First-principles data

Q: What does r²SCAN+rVV10 give for the band of the C-H stretch of CH3 bonded to Si (the lower in wavenumber of 2 such; one mode per cell) at the reacting site after the step SiMe3(NMe2) → SiMe3* + NMe2* on Si$_{3}$N$_{4}$(0001) (β phase, clean surface) (1.5 nm² supercell) (remark: not checked against measurements; the product may have lower forms)?
A: The out-of-plane IR intensity per cell is 6.9 km/mol.

Q: What does r²SCAN+rVV10 give for the band of the wag of SiH2 bonded to two Ge (one mode per cell) at the reacting site before the step SiH2* → SiH* + H* (bridging neighbouring atoms of two dimers in one row (Ge and Ge)) on otherwise bare Si(001)-2×1 (2.4 nm² supercell) (remark: not checked against measurements)?
A: The out-of-plane IR intensity per cell is 0.0 km/mol.

Q: What does r²SCAN+rVV10 give for the band of the antisymmetric Hf-O stretch of O bonded to two Al and Hf (mixed with the Al-O stretch of O bonded to two Al and Hf; one mode per cell) at the reacting site after the step O-H* + O-Hf(OH)3* → (O)2Hf(OH)2* + H2O (earlier: HfCl4 binds at O-H and loses Cl as HCl, then H2O replaces the grafted group's Cl with OH, releasing HCl (three times)) on hydroxylated α-Al$_{2}$O$_{3}$(0001) (15.3 bridging OH/nm²) (1.4 nm² supercell) (remark: not checked against measurements; the product may have lower forms; less sure, as it couples to atoms that were held)?
A: The out-of-plane IR intensity per cell is 22 km/mol.

Task: estimate the r²SCAN+rVV10 result for the band of the symmetric Ru-C stretch of CH bonded to two C and Ru (one mode per cell) at the reacting site after the step RuCp2 → Ru(C5H5)* + C5H5* on bare Al(111) (1.1 nm² cell) (remark: not checked against measurements; the product may have lower forms).
Answer: out-of-plane IR intensity per cell 0.0 km/mol

Task: estimate the r²SCAN+rVV10 result for the band of the skeletal bend at N bonded to two C, Hf and Ir (mixed with the Hf-N stretch of N bonded to two C, Hf and Ir; the higher in wavenumber of 2 such; one mode per cell) at the reacting site after the step Hf(NMe2)4 → Hf(NMe2)3* + NMe2* on bare (111)-oriented Ir (1.0 nm² supercell) (remark: not checked against measurements; the product may have lower forms).
Answer: out-of-plane IR intensity per cell 0.1 km/mol

Task: estimate the r²SCAN+rVV10 result for the band of the symmetric C-H stretch of CH3 bonded to Si (2 modes per cell) at the reacting site after the step O-H* + SiMe3(OMe) → O-SiMe2(OMe)* + CH4 on α-cristobalite SiO$_{2}$(101) surface with 4.9 single silanol groups per nm² (1.6 nm² supercell) (remark: not checked against measurements; the product may have lower forms).
Answer: out-of-plane IR intensity per cell 4.8 km/mol

Q: What does DFT-PBEsol give for the band of the bend of OH bonded to Al and In (one mode per cell) at the reacting site before the step O-H* + O-AlMe2* → (O)2AlMe* + CH4 (earlier: AlMe3 monomer binds at O-H and loses Me as CH4) on amorphous InGaZnO$_{4}$ with 6.9 OH/nm² (1.2 nm² supercell) (remark: not checked against measurements; one small patch, and a learned potential made the glass)?
A: The out-of-plane IR intensity per cell is 67 km/mol.

Task: estimate the DFT-PBEsol result for the band of the antisymmetric C-H stretch of CH3 bonded to Al (2 modes per cell) at the reacting site before the step Cl* + AlMe2* → AlMe2Cl (earlier: AlMe2Cl monomer dissociates at its bond to Cl) on bare Rh(111) (1.0 nm² cell) (remark: not checked against measurements).
Answer: out-of-plane IR intensity per cell 0.0 km/mol